First-principles data

Within r2SCAN ΔSCF on HSE06 geometries, a Zn atom (bonded to 5 O at 1.89 to 2.25 Å; 3.0 Å from the defect's centre; 1.1 Å into the amorphous In3GaZn2O8 from the interface) at an O vacancy with added NH (charge +6; 0.7 Å into the amorphous In3GaZn2O8 from the interface) in a stack of a-HfO<sub>2</sub>-coated a-In<sub>3</sub>GaZn<sub>2</sub>O<sub>8</sub> (remark: atoms' shifts narrowly missed their lab check; one small model of the interface; includes a wider rearrangement of the stack; atoms move off their sites; the passivant doesn't stay bonded at the defect; a lower structure may be missing) is found to have a zinc 2p binding energy minus its average over the interior of the amorphous In<sub>3</sub>GaZn<sub>2</sub>O<sub>8</sub> lacking the defect of 1.33 eV.